At the r2SCAN ΔSCF on r2SCAN+rVV10 geometries level, a C atom (in C6H5CoO; bonded to O and Co, and to Pt of the surface) of the adsorbed product of the step CoCp(CO)2 → Co(C5H5)(CO)* + CO* on bare (111)-oriented platinum surface (θ = 0.94 nm⁻²) (remark: its lab check passed, but had no case like this; not fully relaxed in its magnetic state; the product may have lower forms) shows a core-level C 1s binding energy (from the Fermi level, calibrated to one measured line) of 285.73 eV.
According to PBEsol ΔSCF on r2SCAN+rVV10 geometries, a C atom (in C2H5; bonded to 3 H and C) of reacted AlEt3 (split into C4H10AlF (with F from the slab, on F) and C2H5 (on Si)) on β-Si3N4(0001) slab with 6.0 F and 6.0 NH per nm² on its surface (θ = 0.67 nm⁻²) (remark: its lab check passed, but had no case like this; other products may be lower) has a core-level C 1s binding energy (from the vacuum level of the adsorbate-free surface, calibrated to one measured line) of 290.21 eV.
At the PBEsol ΔSCF on r2SCAN+rVV10 geometries level, a C atom (bonded to H and 2 C, and to W of the surface; C-C 1.44 to 1.47 Å, C-surface W 2.19 Å; one of 2 alike) of intact adsorbed benzaldehyde on bare (110)-oriented tungsten surface (θ = 0.88 nm⁻²) (remark: its lab check passed, but had no case like this) shows a core-level C 1s binding energy (from the Fermi level, calibrated to one measured line) of 284.03 eV.
At the HSE06 ΔSCF on r2SCAN+rVV10 geometries level, a C atom (bonded to 3 H and N; one of 8 alike) of intact adsorbed Sn(NMe2)4 on HfO2(-111) (monoclinic, hydroxylated, 2.3 terminal OH nm⁻² + 2.3 bridging OH nm⁻²) (θ = 0.76 nm⁻²) (remark: its lab check passed, but had no case like this; at best metastable, as a reacted form is lower) shows a core-level C 1s binding energy (from the vacuum level of the adsorbate-free surface, calibrated to one measured line) of 290.44 eV.
At the HSE06 ΔSCF on r2SCAN+rVV10 geometries level, a C atom (in C3H9Si; bonded to 3 H and Si; one of 3 alike) of reacted SiMe3Cl (split into C3H9Si (on O) and Cl (on Al)) on hydroxylated α-Al2O3(0001) (5.1 terminal OH/nm², 5.1 bridging OH/nm²) (θ = 0.73 nm⁻²) (remark: its lab check passed, but had no case like this; other products may be lower) shows a core-level C 1s binding energy (from the vacuum level of the adsorbate-free surface, calibrated to one measured line) of 290.52 eV.
According to PBEsol ΔSCF on r2SCAN+rVV10 geometries, a C atom (in C2H6Al; bonded to 3 H and Al, and to Zn of the surface) of the adsorbed product of the step AlMe3 → AlMe2* + Me* on clean wz-ZnO(10-10) surface (θ = 0.75 nm⁻²) (remark: its lab check passed, but had no case like this; the product may have lower forms) has a core-level C 1s binding energy (from the vacuum level of the adsorbate-free surface, calibrated to one measured line) of 289.14 eV.
According to PBEsol ΔSCF on r2SCAN+rVV10 geometries, a C atom (bonded to H, 2 C and Ir; C-C 1.43 to 1.51 Å, C-Ir 2.18 Å; one of 4 alike) of intact adsorbed (1,3-cyclohexadiene)(methylcyclopentadienyl)iridium on Ir(111)-(2×2)-O (θ = 1/4, fcc sites) (θ = 0.98 nm⁻²) (remark: its lab check passed, but had no case like this; partly dissociated, with a bond stretched by over 18%; a bond of the surface opens) has a core-level C 1s binding energy (from the Fermi level, calibrated to one measured line) of 284.23 eV.
At the PBEsol ΔSCF on r2SCAN+rVV10 geometries level, a C atom (in C3H6O; bonded to O and 2 C, and to C of the surface) of reacted acetone (turned into C4H9O (with CH3 from the slab, on Si)) on amorphous SiO2 with 2.1 OSiMe3 and 2.1 OH per nm² (coverage 0.69 per nm²) (remark: its lab check passed, but had no case like this; one small patch, and a learned potential made the glass; the surface is metastable, as it has a lower form; other products may be lower) shows a core-level C 1s binding energy (from the vacuum level of the adsorbate-free surface, calibrated to one measured line) of 291.46 eV.
At the PBEsol ΔSCF on r2SCAN+rVV10 geometries level, a C atom (in C8H13Pt; bonded to 3 C and Pt) of reacted Pt(MeCp)Me3 (split into C8H13Pt (on Ge) and CH3 (on Ge)) on p(2×2) asymmetric-dimer reconstruction of clean Ge(100) (θ = 0.78 nm⁻²) (remark: its lab check passed, but had no case like this; other products may be lower) shows a core-level C 1s binding energy (from the vacuum level of the adsorbate-free surface, calibrated to one measured line) of 289.88 eV.
According to PBEsol ΔSCF on r2SCAN+rVV10 geometries, a C atom (in C4H9O; bonded to O and 3 C) of reacted tBuOH (split into C4H9O (on Si) and H (on Ge)) on Si0.5Ge0.5(100)-2×1 with 1 ML of H (one on every dimer atom) (θ = 0.82 nm⁻²) (remark: one random arrangement of the alloy; other products may be lower) has a core-level C 1s binding energy (from the vacuum level of the adsorbate-free surface, calibrated to one measured line) of 291.39 eV.
At the PBEsol ΔSCF on r2SCAN+rVV10 geometries level, a C atom (bonded to H, 2 C and Ru, and to Ru of the surface) of intact adsorbed (2,4-dimethylpentadienyl)(ethylcyclopentadienyl)ruthenium on clean RuAl(110) (θ = 1.00 nm⁻²) (remark: its lab check passed, but had no case like this; partly dissociated, with a bond stretched by over 18%) shows a core-level C 1s binding energy (from the Fermi level, calibrated to one measured line) of 284.97 eV.
According to r2SCAN ΔSCF on r2SCAN+rVV10 geometries, a C atom (bonded to 3 H and Pt; C-Pt 2.04 Å; one of 2 alike) of intact adsorbed Pt(MeCp)Me3 on bare GaN(10-10) (coverage 1.01 per nm²) (remark: its lab check passed, but had no case like this; partly dissociated, with a bond stretched by over 18%; at best metastable, as a reacted form is lower) has a core-level C 1s binding energy (from the vacuum level of the adsorbate-free surface, calibrated to one measured line) of 288.96 eV.
At the HSE06 ΔSCF on r2SCAN+rVV10 geometries level, a C atom (bonded to 3 H and N; C-N 1.47 Å; one of 2 alike) of intact adsorbed ZrCp(NMe2)3 on Si(100)-(2×1):F with F–Si–Si–F dimers (θ = 0.85 nm⁻²) (remark: its lab check passed, but had no case like this; at best metastable, as a reacted form is lower) shows a core-level C 1s binding energy (from the vacuum level of the adsorbate-free surface, calibrated to one measured line) of 291.39 eV.
According to r2SCAN ΔSCF on r2SCAN+rVV10 geometries, a C atom (bonded to 3 H and N; one of 8 alike) of intact adsorbed Hf(NMe2)4 on clean (0001) surface of hexagonal La2O3 (θ = 0.83 nm⁻²) (remark: its lab check passed, but had no case like this; a little less sure, as it converged slowly) has a core-level C 1s binding energy (from the vacuum level of the adsorbate-free surface, calibrated to one measured line) of 290.08 eV.
According to PBEsol ΔSCF on r2SCAN+rVV10 geometries, a C atom (bonded to 2 H and 2 C; one of 2 alike) of intact adsorbed BuOH on hydroxylated monoclinic ZrO2(-111) surface (4.5 bridging OH/nm²) (θ = 0.75 nm⁻²) (remark: its lab check passed, but had no case like this; a bond of the surface opens) has a core-level C 1s binding energy (from the vacuum level of the adsorbate-free surface, calibrated to one measured line) of 289.97 eV.
According to HSE06 ΔSCF on r2SCAN+rVV10 geometries, a C atom (in C5HF6O2; bonded to H and 2 C) of reacted hexafluoroacetylacetone (enol) (split into C5HF6O2 (on Ti) and H (on O)) on bare rutile TiO2(110) (coverage 0.87 per nm²) (remark: its lab check passed, but had no case like this; other products may be lower) has a core-level C 1s binding energy (from the vacuum level of the adsorbate-free surface, calibrated to one measured line) of 290.52 eV.